DFT results

- CaYRu2Si4 in No. 6: DFT-r2SCAN minimum Ru–Si interatomic distance 2.34 Å, minimum Y–Si interatomic distance 2.97 Å, minimum Ca–Si interatomic distance 2.99 Å
- MnFeRh6 in No. 123: DFT-r2SCAN minimum Fe–Rh interatomic distance 2.66 Å, shortest Rh–Rh bond length 2.66 Å, minimum Mn–Rh interatomic distance 2.68 Å
- LiTlBe2Cl6 in No. 15: r²SCAN+rVV10 minimum Be–Cl interatomic distance 1.96 Å, minimum Li–Cl interatomic distance 2.33 Å, minimum Tl–Cl interatomic distance 3.24 Å
- La2Co2Si in No. 15: DFT-r2SCAN minimum Co–Si interatomic distance 2.34 Å, minimum La–Co interatomic distance 2.68 Å
- Ti2Si in No. 194: DFT-r2SCAN minimum Ti–Si interatomic distance 2.55 Å, shortest Ti–Ti bond length 2.65 Å
- Nb2Mn3Ir in No. 194: DFT-r2SCAN shortest Mn–Mn bond length 2.43 Å, minimum Mn–Ir interatomic distance 2.54 Å, minimum Nb–Mn interatomic distance 2.93 Å
- TiPd2Zn in No. 139: DFT-r2SCAN minimum Pd–Zn interatomic distance 2.71 Å, minimum Ti–Pd interatomic distance 2.71 Å
- Ba5Al5Bi in No. 187: DFT-r2SCAN shortest Al–Al bond length 2.73 Å, minimum Ba–Al interatomic distance 3.51 Å, minimum Ba–Bi interatomic distance 3.51 Å